Computed values

RaPtCl6 in R-3m, ε_biax = +1.5% in the (0001) plane
functional: MN12-SX
calculated minimum direct band gap: 3.354 eV
median optical transition energy: 9.416 eV

LuInS3 in Cmc21
functional: r2SCAN+D3(BJ)
harmonic mean of the directional hole effective masses: 0.595 m_e
median optical transition energy: 6.165 eV

Cs3RhF6 in C2/m, +2% strain applied along the [010] axis
functional: DFT (PBEsol)
volume: 21 Å^3/atom

MgLi2SiS4 in I-42m
functional: N12
C13: 35.81 GPa
C33: 59.51 GPa
C44: 25.40 GPa
Poisson's ratio (Hill): 0.307
polycrystalline longitudinal sound velocity: 6.069 km/s
vt (polycrystal): 3.203 km/s

Zr2V4TaMoGe4 in I4mm
functional: AM05
density of states within about 0.4 eV of the Fermi energy: 0.568 states/eV per atom

Pt2Ge3Si in Aem2
functional: PET-OMat-S (machine-learned potential)
remark: without LO-TO splitting
highest Γ-point phonon frequency: 319 cm^-1

Ti2Nb2IrCu in P4/mmm, lattice parameters set to Zr2Ti2IrCu values
functional: AM05
density of states within about 0.2 eV of the Fermi energy: 1.161 states/eV per atom

NbC in P63/mmc
functional: HSE06 hybrid DFT
B0: 329 GPa
measured: NbC (Fm-3m): bulk modulus 300 GPa (ultrasonic)

Ruddlesden–Popper Sr3Ti2O7
functional: DFT (PBEsol)
harmonic mean of the directional hole effective masses: 1.350 m_e

Ta2TiNb12 in I4/m
functional: HSE06 hybrid DFT
density of states within about 0.4 eV of the Fermi energy: 1.155 states/eV per atom

V5Rh6Ni in Immm, -2% uniaxial strain along [100]
functional: HSE06 hybrid DFT
density of states within about 0.4 eV of the Fermi energy: 0.560 states/eV per atom
E(ε) − E(0): 3.160 meV per atom
uniaxial stress (+ tensile, − compressive): -3.502 GPa

SrZrSbPO8 in Cm
functional: HSE06 hybrid DFT
remark: doubtful
harmonic mean of the directional hole effective masses: 4.297 m_e

SrCuMnGe2 in I-4m2
functional: HSE06 hybrid DFT
ΔEf: -0.4 eV/atom

CH4 in I-43m, pressure: 1.5 GPa
functional: r2SCAN+D3(BJ)
electron effective mass: 0.62 m_e

Ba4SrTe5 in R-3m
functional: HSE06 hybrid DFT
calculated E_gap: 2.3 eV

La2Pt3Ag3 in Amm2
functional: optB88-vdW
ΔEf: -0.6 eV/atom

SrRuTeO6 in P312
functional: r2SCAN meta-GGA
remark: doubtful
electron effective mass: 3.31 m_e

Cs2AuI3Br2 in P-1
functional: HSE06 hybrid DFT
volume: 47 Å^3/atom

NbSn2S5Se in P3m1
functional: r2SCAN+rVV10
ΔEf: -0.7 eV/atom

Ba2GaNbO6 in P4/mmm, -0.8% strain applied along the [100] axis
functional: DFT (PBEsol)
calculated minimum direct band gap: 1.155 eV

LaYO3 in Imma, ε_biax = -1% in the (100) plane
functional: r2SCAN meta-GGA
volume: 15 Å^3/atom

Zr3TaC2N2 in R-3m, +1% biaxial strain in the (0001) plane
functional: r2SCAN meta-GGA
density of states within about 0.2 eV of the Fermi energy: 0.292 states/eV per atom
E(ε) − E(0): 3.850 meV per atom
average in-plane stress (tensile positive): 5.164 GPa

CoNiAs in F-43m
functional: MS-B86bl
volume: 13 Å^3/atom

InMnVF6 in P312
functional: DFT (PBEsol)
max. atomic spin moment ms: 4.524 μ_B

Co2Pt2Cu3 in C2/m, ε_biax = +0.75% in the (001) plane
functional: DFT (PBEsol)
volume: 12 Å^3/atom

RbFeI3 in P63/mmc, magnetic ordering: 90° spiral
functional: DFT (PBEsol)
⟨dNN⟩: 3.016 Å

MnCO3 in P2/c, ferromagnetic alignment
functional: SCAN+rVV10
total magnetic moment per atom: 1.0 μB per atom

MgPbMo2O8 in I-4
functional: HSE06 hybrid DFT
electron effective mass: 1.33 m_e

ordered Sn0.5Si0.5C in R3m
functional: r2SCAN+rVV10
volume: 14 Å^3/atom

NaLiTa2O6 in R3, R3 order with 50% unlike pairs
functional: DFT (PBEsol)
ΔEf: -2.6 eV/atom

Ni3Zn in I4/mmm
functional: r2SCAN meta-GGA
remark: doubtful: it includes the strain energy of another functional's geometry
ΔEf: -0.1 eV/atom

TaMoCN in P3m1, P3m1 ordered phase, 6% dissimilar pairs
functional: r2SCAN-L
density of states within about 0.4 eV of the Fermi energy: 0.377 states/eV per atom